Formula	Case	Method	Remark	Ga 1s binding energy shift in the initial-state approximation, relative to the Ga mean in the pristine film [eV]	Initial-state Ga 1s core-level binding energy shift relative to the same atom in the defect-free structure [eV]
Ga-Zn-O in the amorphous phase (Ga:Zn at. ratio 2:1)	Ga atom (with a share of the trapped electrons; neighbours O at 1.88, 1.89 and 1.93 Å; nearest metal Ga at 2.56 Å; 1.65 Å from the defect) at an O vacancy (charge 0; the missing O was bonded to 2 Ga and 1 Zn; nearest metals Ga at 1.4 Å, Ga at 1.6 Å, Zn at 2.4 Å, Ga at 3.1 Å and Ga at 3.3 Å)	r²SCAN	not checked against measurements; a learned potential made the glass; with the core hole its sign may differ	0.11	-0.02